| Crystal | Symmetry | Case | Functional | Remark | Result |
|---|---|---|---|---|---|
| U2SbN2 | P-3m1 | Se substituting for Sb, 1 in 6 | r²SCAN | - | DOS within ~0.4 eV of E$_{F}$ 0.794 states/eV per atom; DOS spin polarization near E$_{F}$ 86.06 %; total spin magnetic moment of the cell 19.62 μ_B; max. atomic spin moment m$_{s}$ 1.441 μ_B |
| 2H-WS$_{2}$ | - | barium incorporated on the tungsten sublattice, 1 in every 8 substituted | GGA-PBEsol | doubtful: the moment doesn't fit the electron count, so bands are partly filled on this k-mesh | total spin magnetic moment of the cell 0.511 μ_B; max. atomic spin moment m$_{s}$ 0.094 μ_B |